Ti2Pt2AlSb in I-42d by vdW-DF2 (remark: doubtful: it includes the strain energy of another functional's geometry) -> formation energy from the elements -0.7 eV atom⁻¹
Ru4YAs10P2 in P1 by SevenNet-l3i5 (machine-learned potential) -> formation energy from the elements -0.5 eV atom⁻¹
RuCoNi in Pmm2 by GGA-PBEsol -> formation energy from the elements 0.1 eV atom⁻¹
ZnSc4 in I4/mmm by GAM (remark: doubtful: it includes the strain energy of another functional's geometry) -> formation energy from the elements -0.1 eV atom⁻¹